A Ge_{Al}-S_{N} pair in 2H-aluminum nitride (charge +1, spin 1/2, about Cs symmetry, nucleus: N with 3 Al at 1.89 to 1.91 Å and 1 Ge at 1.91 Å, 1.91 Å from the atom with the most spin) was studied in hybrid DFT (HSE06) (remark: this charge is never the stable one), where its isotropic hyperfine parameter A_iso of ¹⁴N equals 41.1 MHz, its axial part b of the ¹⁴N hyperfine interaction (A∥ = a_iso + 2b) equals 4.48 MHz, its ¹⁴N nuclear quadrupole coupling constant equals 1.74 MHz, its quadrupolar asymmetry parameter ηQ equals 0.28, its N↑ − N↓ in the atom's Voronoi cell equals 0.095 electrons and its Ns↑ − Ns↓ in the atom's PAW sphere equals 0.014 electrons.